Computed values

| compound | symmetry | functional | n (E ∥ a) | n (E ∥ b) | refractive index for light polarized along the c axis |
|---|---|---|---|---|---|
| Ca3GeSe4 | Pmm2, No. 25 | r²SCAN | 3.014 | 2.588 | 2.750 |